DFT results

Within PBEsol, the band of the O-H stretch of OH bonded to Si (one mode per cell) at the reacting site after the step O-H* + Hf(NMe2)4 → O-Hf(NMe2)3* + HNMe2 on Si0.5Ge0.5(100), with OH on each dimer's Si and H on its Ge, on alternate sides of the row (1.2 nm² cell) (remark: not checked against measurements; one random arrangement of the alloy; the product may have lower forms; rough, from few k-points) is found to have a sum of the two in-plane components of the infrared intensity per cell of 520 km/mol.
Within r2SCAN+rVV10, the band of the antisymmetric Ru-O stretch of O bonded to In and three Ru (2 modes per cell) at the reacting site after the step InMe3 → InMe2* + Me* on (2×2)-O/Ru(0001), 0.25 ML in hcp hollow sites (1.0 nm² per periodic cell) (remark: not checked against measurements; the product may have lower forms) is found to have an infrared intensity per cell for polarization perpendicular to the surface of 0.2 km/mol.
The band of the rock of GeH3 bonded to Ge (2 modes per cell) at the reacting site after the step Ge2H6(g) → Ge2H5* + H* (at the two atoms of one dimer (bare Si and bare Ge)) on otherwise H-terminated Si(001)-2×1 (2.4 nm² per periodic cell) was studied in r2SCAN+rVV10 (remark: not checked against measurements; the product may have lower forms), where its infrared intensity per cell for polarization perpendicular to the surface equals 7.9 km/mol.
Within PBEsol, the band of the O-H stretch of hydrogen-bonded OH bonded to Si (the higher in wavenumber of 2 such; one mode per cell) at the reacting site after the step Hf-O-H* + ZnEt2 → Hf-O-ZnEt* + C2H6 (earlier: HfCl4 binds at O-H and loses Cl as HCl, then H2O replaces the grafted group's Cl with OH, releasing HCl (three times)) on α-cristobalite SiO2(101) with 4.9 single silanols per nm² (1.6 nm² cell) (remark: not checked against measurements; another conformer than in r2SCAN+rVV10; the product may have lower forms; rough, from few k-points) is found to have a sum of the two in-plane components of the infrared intensity per cell of 1600 km/mol.
The band of the N-C stretch of CH2 bonded to C and N (mixed with the N-C stretch of CH3 bonded to N; the lower in wavenumber of 2 such; one mode per cell) at the reacting site after the step Ge-H* + Hf(NEtMe)4 → Ge-Hf(NEtMe)3* + HNEtMe on Ge(100)-(2×1):H with one H bonded to each Ge of every dimer (1.3 nm² per periodic cell) was studied in PBEsol (remark: not checked against measurements; the product may have lower forms; rough, from few k-points), where its sum of the two in-plane components of the infrared intensity per cell equals 20 km/mol.
The band of the bend of OH bonded to Al (mixed with the Al-O stretch of OH bonded to Al; 4 modes per cell) at the reacting site before the step O-H* + MoO2Cl2 → O-MoO2Cl* + HCl on AlN(10-10) fully covered with Al–OH and N–H groups (one adsorbate per top-layer Al or N) (0.9 nm² per periodic cell) was studied in rev-vdW-DF2 (remark: not checked against measurements), where its infrared intensity per cell for polarization perpendicular to the surface equals 74 km/mol.
The band of the O-H stretch of hydrogen-bonded OH bonded to two Hf (2 modes per cell) at the reacting site before the step O-H* + MoOCl4 → O-MoOCl3* + HCl on hydroxylated m-HfO₂(-111) (2.3 terminal OH and 2.3 μ-OH per nm²) (1.3 nm² per periodic cell) was studied in r2SCAN+rVV10 (remark: not checked against measurements; other bonds also changed, which the equation doesn't show), where its infrared intensity per cell for polarization perpendicular to the surface equals 75 km/mol.
The band of the antisymmetric N-H stretch of NH2 bonded to Hf (one mode per cell) at the reacting site before the step N-HfCl2(NH2)* + NH3 → N-HfCl(NH2)2* + HCl (earlier: HfCl4 binds at N-H and loses Cl as HCl, then NH3 replaces the grafted group's Cl with NH2, releasing HCl) on β-Si₃N₄(0001) with surface densities of 6.0 nm⁻² for NH₂ and 6.0 nm⁻² for NH (1.5 nm² per periodic cell) was studied in PBEsol (remark: not checked against measurements), where its infrared intensity per cell for polarization perpendicular to the surface equals 0.2 km/mol.
Within rev-vdW-DF2, the band of the symmetric C-H stretch of CH3 bonded to Si (3 modes per cell) at the reacting site after the step O-H* + SiMe3(NMe2) → O-SiMe3* + HNMe2 on amorphous InGaZnO₄ slab bearing 6.9 OH per square nanometer of surface (1.2 nm² per periodic cell) (remark: not checked against measurements; one small patch, and a learned potential made the glass; the product may have lower forms) is found to have an infrared intensity per cell for polarization perpendicular to the surface of 5.1 km/mol.
The band of the skeletal bend at Si bonded to three C and three Mo (mixed with the Mo-C stretch of CH3 bonded to Mo and Si; symmetric Mo-Si stretch of Si bonded to three C and three Mo; one mode per cell) at the reacting site after the step SiMe3(NMe2) → SiMe3* + NMe2* on pristine Mo(110) (1.1 nm² per periodic cell) was studied in PBEsol (remark: not checked against measurements; the product may have lower forms), where its infrared intensity per cell for polarization perpendicular to the surface equals 3.7 km/mol.
The band of the antisymmetric deformation of CH3 bonded to Si (6 modes per cell) at the reacting site before the step O-SiMe3* + Al2Me6 → O-Al2Me5* + SiMe4 (earlier: SiMe3(NMe2) binds at O-H and loses NMe2 as HNMe2) on hydroxylated α-Al₂O₃(0001) (15.3 bridging OH/nm²) (1.4 nm² per periodic cell) was studied in rev-vdW-DF2 (remark: not checked against measurements), where its infrared intensity per cell for polarization perpendicular to the surface equals 9.0 km/mol.
Within rev-vdW-DF2, the band of the up-and-down vibration of H bonded to three Rh (one mode per cell) at the reacting site before the step OMe* + H* → MeOH (earlier: MeOH dissociates at a bond to H) on bare Rh(111) (1.0 nm² cell) (remark: not checked against measurements) is found to have an infrared intensity per cell for polarization perpendicular to the surface of 0.2 km/mol.